compound & space group & method & result & lab value \\
\hline
O$_{8}$SnTi$_{3}$ & C222 & DFT (PBE) & mass density 4.366 g/cm³; average nearest-neighbor distance 1.954 Å; a 5.427 Å; cell parameter along the b axis 10.07 Å; lattice parameter c 5.430 Å; average distance from Sn to its 6 nearest neighbors 2.063 Å & - \\
CuAu-ordered GaInP$_{2}$ & - & DFT (PBE) & mass density 4.342 g/cm³; average nearest-neighbor distance 2.450 Å; average distance from In to its 4 nearest neighbors 2.555 Å; average distance from Ga to its 4 nearest neighbors 2.415 Å & - \\
Ag$_{2}$As$_{2}$S$_{3}$SeTe$_{2}$ & Cm & DFT (PBEsol) & mass density 5.685 g/cm³; average nearest-neighbor distance 2.384 Å; a 11.22 Å; cell parameter along the b axis 7.439 Å; lattice parameter c 6.303 Å; conventional unit cell angle β 117.9 deg & - \\
HfTiO4 & I-4m2 & DFT (PBEsol) & mass density 6.396 g/cm³; average nearest-neighbor distance 1.978 Å; average distance from Ti to its 6 nearest neighbors 1.972 Å; average distance from Hf to its 6 nearest neighbors 2.053 Å & HfTiO4 (Pbcn): density = 7.21 g/cm³ \\
C$_{6}$GeSi$_{5}$ & P31m & DFT (PBEsol) & mass density 3.727 g/cm³; average nearest-neighbor distance 1.890 Å; a 5.368 Å; lattice parameter c 5.092 Å; average distance from Si to its 4 nearest neighbors 1.889 Å; average distance from Ge to its 4 nearest neighbors 1.970 Å & - \\
BrCl$_{5}$H$_{4}$K$_{2}$O$_{2}$ & P1 & DFT (PBEsol) & mass density 1.798 g/cm³; average nearest-neighbor distance 1.758 Å; a 4.267 Å; cell parameter along the b axis 8.600 Å; lattice parameter c 9.381 Å; average distance from Br to its 2 nearest neighbors 2.396 Å & - \\
Cl$_{12}$Cs$_{4}$PbSn$_{3}$ & Im$\bar{3}$m & DFT (PBEsol) & mass density 3.715 g/cm³; average nearest-neighbor distance 2.986 Å; a 11.08 Å; average distance from Pb to its 6 nearest neighbors 2.801 Å; average distance from Sn to its 6 nearest neighbors 2.759 Å & - \\
Ge$_{2}$HfO$_{8}$Zr & I$\bar{4}$ & DFT (PBEsol) & mass density 7.293 g/cm³; average nearest-neighbor distance 1.838 Å; a 4.855 Å; lattice parameter c 10.49 Å; average distance from Ge to its 4 nearest neighbors 1.780 Å & - \\
PtS$_{8}$SnZr$_{2}$ & C2/m & DFT (PBE) & mass density 4.479 g/cm³; average nearest-neighbor distance 2.483 Å; a 12.28 Å; cell parameter along the b axis 7.373 Å; lattice parameter c 7.343 Å; conventional unit cell angle β 122.9 deg & - \\
K$_{4}$SSe & P4/mmm & DFT (PBE) & mass density 2.015 g/cm³; average nearest-neighbor distance 3.276 Å; average distance from Se to its 8 nearest neighbors 3.325 Å; average distance from S to its 8 nearest neighbors 3.266 Å & - \\
SeTe$_{5}$ & C2 & r²SCAN+D3(BJ) & mass density 5.992 g/cm³; average nearest-neighbor distance 2.733 Å; a 13.78 Å; cell parameter along the b axis 4.502 Å; lattice parameter c 7.650 Å; conventional unit cell angle β 123.1 deg & - \\
AlRu$_{3}$Si$_{2}$W$_{3}$ & P$\bar{6}$2m & DFT (PBE) & mass density 11.89 g/cm³; average nearest-neighbor distance 2.466 Å; a 6.150 Å; lattice parameter c 3.999 Å; average distance from Si to its 3 nearest neighbors 2.315 Å; average distance from Al to its 3 nearest neighbors 2.554 Å & - \\
Cl$_{6}$CsRbTl$_{2}$ & F$\bar{4}$3m & DFT (r2SCAN) & mass density 4.046 g/cm³; average nearest-neighbor distance 2.907 Å; a 11.13 Å; average distance from Cs to its 12 nearest neighbors 3.939 Å; average distance from Rb to its 12 nearest neighbors 3.939 Å & - \\
Cl$_{6}$HfK$_{2}$ & Fm$\bar{3}$m & DFT (PBE) & mass density 2.907 g/cm³; average nearest-neighbor distance 2.721 Å; a 10.24 Å; average distance from K to its 12 nearest neighbors 3.620 Å & a = 10.036 Å (K2PtCl6 type) \\
C$_{4}$N$_{4}$Ti$_{3}$V$_{2}$Zr$_{3}$ & P2/m & DFT (PBE) & mass density 6.055 g/cm³; average nearest-neighbor distance 2.164 Å; a 5.401 Å; cell parameter along the b axis 3.122 Å; lattice parameter c 10.30 Å; conventional unit cell angle β 100.2 deg & - \\
InGaAl2As2Sb2 & Fmm2 & DFT (PBEsol) & mass density 4.842 g/cm³; average nearest-neighbor distance 2.546 Å; a 8.490 Å; cell parameter along the b axis 8.525 Å; lattice parameter c 11.98 Å; average distance from Ga to its 4 nearest neighbors 2.550 Å & - \\
Pd4TeSe7 & P3m1 & DFT (PBEsol) & mass density 7.721 g/cm³; average nearest-neighbor distance 2.529 Å; a 7.578 Å; lattice parameter c 4.784 Å; average distance from Te to its 3 nearest neighbors 2.646 Å; average distance from Se to its 3 nearest neighbors 2.525 Å & - \\
GeHf$_{3}$O$_{8}$ & C2/m & DFT (PBEsol) & mass density 8.799 g/cm³; average nearest-neighbor distance 1.973 Å; a 9.362 Å; cell parameter along the b axis 6.274 Å; lattice parameter c 4.730 Å; conventional unit cell angle β 90.21 deg & - \\
AsGaIn$_{3}$P$_{3}$ & Pm & DFT (PBEsol) & mass density 4.894 g/cm³; average nearest-neighbor distance 2.468 Å; a 7.130 Å; cell parameter along the b axis 4.110 Å; lattice parameter c 7.147 Å; conventional unit cell angle β 109.5 deg & - \\
GaInSe$_{4}$Tl$_{2}$ & I$\bar{4}$2m & DFT (r2SCAN) & mass density 6.785 g/cm³; average nearest-neighbor distance 2.692 Å; average distance from In to its 4 nearest neighbors 2.617 Å; average distance from Ga to its 4 nearest neighbors 2.445 Å & - \\
Ga4PN3 & P-43m & DFT (PBE) & mass density 5.282 g/cm³; average nearest-neighbor distance 2.057 Å; a 4.800 Å; average distance from N to its 4 nearest neighbors 2.031 Å; average distance from P to its 4 nearest neighbors 2.237 Å & - \\
Ni4ZnCdO8 & I-4 & DFT (PBEsol) & mass density 6.262 g/cm³; average nearest-neighbor distance 1.896 Å; a 5.937 Å; lattice parameter c 8.132 Å; average distance from Zn to its 4 nearest neighbors 1.997 Å; average distance from Cd to its 4 nearest neighbors 2.097 Å & - \\
BaPb2As2O8 & P1 & DFT (PBEsol) & mass density 6.947 g/cm³; average nearest-neighbor distance 1.886 Å; a 5.605 Å; cell parameter along the b axis 5.768 Å; lattice parameter c 7.615 Å; average distance from Pb to its 5 nearest neighbors 2.559 Å & - \\
HfHgO$_{3}$ & R32 & DFT (PBEsol) & mass density 9.577 g/cm³; average nearest-neighbor distance 2.085 Å; a 5.794 Å; lattice parameter c 15.28 Å; average distance from Hg to its 3 nearest neighbors 2.191 Å & - \\